Calculated properties

Formula  Symmetry  Case  Method  Remark  Result  observed
RuNiCu2  R3m  -  DFT-PBEsol  -  θD from elastic constants 434.1 K  -
TaCu5  P4/mmm, tetragonal  (110) slab, film thickness 5.7 Å  DFT-PBEsol  -  surface energy per unit area 2.03 J m-2  -
Pd5Se4  P21/c, monoclinic  -  PET-OMAD-S (machine-learned potential)  -  lowest optical phonon frequency at Γ (imaginary shown as negative) 44.96 cm^-1  -
YbTl3  Pm-3m, cubic  (111) slab, film thickness 10.9 Å  r2SCAN+rVV10  doubtful  density of states within about 0.2 eV of the Fermi energy 0.668 states/eV per atom  -
KLi6IrO6  R-3m  neutral O vacancy, 28-atom cell  DFT-r2SCAN  -  mean outward NN displacement Δr around the defect 0.041 Å; largest displacement of a host atom 0.552 Å  -
Hf2Ti2Se5Te3  Pm  -  HSE06+D3(BJ)  -  density of states within about 0.4 eV of the Fermi energy 0.207 states/eV per atom  -
Ta4Al5  I4/mmm, tetragonal  -  r2SCAN+SOC  -  enthalpy of formation -0.29 eV/atom  -
CdZnSeTe  Cc  Cu substituting for Zn, 1 in 8  DFT-HSE06  -  calculated ε(lowest unoccupied) − ε(highest occupied) 0.000 eV  -
Mg2SeI2  -  point defect Cl_Se in a sheet, 1/9 substitution  DFT-r2SCAN  -  electron work function 3.19 eV  -
U3Sb4  I-43d, cubic  -  DFT-PBEsol  -  unit cell dimension a 8.951 Å  a = 9.11 Å (Th3P4 type, x-ray diffraction)
HfZr2TiS8  P1, triclinic  -  HSE06+D3(BJ)  -  calculated widest gap in the density of states around EF 0.996 eV; calculated ε(lowest unoccupied) − ε(highest occupied) 0.996 eV  -
Ti2Ta2C3  C2/m, monoclinic  (001) slab, film thickness 5.2 Å  DFT-PBEsol  -  surface energy per unit area 2.52 J m-2  -
CsAgRuBrCl5  P1  -  PET-OMat-S (machine-learned potential)  -  shear sound speed (polycrystalline) 0.985 km/s; θD from elastic constants 101.5 K  -
Li4Sr2AsPH2  Amm2, orthorhombic  -  WC  -  calculated energy gap 1.19 eV  -
Mg3La3AuIn2  P31m, trigonal  point defect V_In (q = 0), periodic cell with 27 atoms  TM  -  density of states within about 0.4 eV of the Fermi energy 0.853 states/eV per atom  -
antiperovskite Ca3SnO  Pm-3m  -  M06-SX  -  calculated energy gap 0.42 eV  -
WSO2  P4/mmm  -  DFT-PBEsol  -  average volume per atom 17.0 Å3/atom  -
Sc4BiAs2  P21/m  neutral Sc vacancy (8-fold site), 28-atom cell, from the pure elements  PET-MAD-S 1.6 (machine-learned potential)  -  E_form 2.12 eV  -
ZrTeSe4  P2/m, monoclinic  -  DFT (LDA)  -  median photon energy hν for optical transitions 2.247 eV  -
Al5As2Sb3  Cm, monoclinic  -  DFT-r2SCAN  doubtful  harmonic mean of the directional hole effective masses 0.233 m0  -
YNi4Ge  Cmmm  -  DFT-PBEsol  -  density of states within about 0.4 eV of the Fermi energy 0.670 states/eV per atom  -
Ca2MgInO  P4/mmm  -  r2SCAN+D3(BJ)  doubtful: the cell and its end members may not have kept one structure  Ca3InO–Mg3InO mixing energy (Pm-3m endmembers as reference) -17.27 meV/atom  -
hcp Sn  P63/mmc, hexagonal  (11-20) slab, film thickness 10.1 Å  DFT-r2SCAN  -  surface energy per unit area 0.33 J m-2  Sn (I41/amd): mean surface energy = 0.68 J/m² (polycrystal)
SrLaY2Co  P2/m, monoclinic  -  DFT-PBEsol  -  density of states within about 0.4 eV of the Fermi energy 1.207 states/eV per atom  -